formula & case & theory & Au 6s weight in the hole orbital created by vertical ionization [%] & N 2p weight in the hole orbital created by vertical ionization [%] & hole-orbital weight outside the occupied free-atom shells (vertical ionization) [%] & r_rms of the orbital vacated on vertical ionisation [Å] \\
\hline
gaseous Au(NH3) & name: amminegold & ωB97M-V//ωB97X-D3(BJ) & 80 & 8 & 4 & 1.9 \\